{"formula": "Cr4SnSe8", "sg": "R-3m", "case": "neutral Se vacancy (site 2 of 2), 26-atom cell", "xc": "DFT-PBEsol", "net spin magnetization integrated over the cell [μ_B]": 22.16, "highest spin moment of any atom [μ_B]": 2.929}
{"formula": "Li2CaPbCl6", "sg": "R3", "case": "Mg replacing Li (site 2 of 2), on 1 of 8 sublattice sites", "xc": "BLYP", "net spin magnetization integrated over the cell [μ_B]": 1, "highest spin moment of any atom [μ_B]": 0.653}
{"formula": "Sr2NiWO6", "sg": "I4/m", "case": "Fe substituting for Ni, 1 in 4", "xc": "DFT-PBEsol", "net spin magnetization integrated over the cell [μ_B]": 6.001, "highest spin moment of any atom [μ_B]": 1.563}
{"formula": "WMoS2Te2", "sg": "R3m", "case": "Cr replacing Mo, on 1 of 4 sublattice sites", "xc": "rVV10", "remark": "doubtful", "net spin magnetization integrated over the cell [μ_B]": 0.222, "highest spin moment of any atom [μ_B]": 0.800}